At the transition-state theory on rev-vdW-DF2//r2SCAN+rVV10 level, the etch step (*O)SiF3 + CF3(g) → *O• + SiF3(CF3)(g) (CF3• breaking the last Si-O back bond, from the Si side; once the site has reacted with 2 HF) on amorphous SiO$_{2}$ surface with an F coverage of 4.1 nm⁻² (site with one Si atom initially bonded to three F (1.56, 1.57, 1.57 Å) and one O (1.60 Å), 1.45 nm² surface cell) (remark: r2SCAN+rVV10 missed its lab check on barriers; a lower path may exist; one patch of a glass that a learned potential made; one site of one small amorphous model; semilocal DFT tends to lower or remove radicals' barriers; the products lie above the transition state; the surface is metastable, as it has a lower form) shows a log10 of the rate of crossing the barrier in s⁻¹ (from the gas at 1 Torr, per free site, 25 °C) of -43.4, a log10 of the rate of crossing the barrier in s⁻¹ (from the gas at 1 Torr, per free site, 250 °C) of -24.7, a log10 of the rate of crossing the barrier in s⁻¹ (from the gas at 1 Torr, per free site, 600 °C) of -14.6 and a log10 of the rate constant of crossing the barrier in s⁻¹ (from the adsorbed state, 25 °C) of -34.7.